Calculated properties

| Compound | System | Theory | Remark | Harmonic average of the effective mass of holes over crystal directions [mₑ] |
|---|---|---|---|---|
| hexagonal lanthanum(III) oxide | under uniaxial strain of -3.6% in the [0001] direction, other dimensions fixed | LAK | doubtful | 1.872 |
| cubic trilithium antimonide | - | PBEsol+D3(BJ) | - | 0.274 |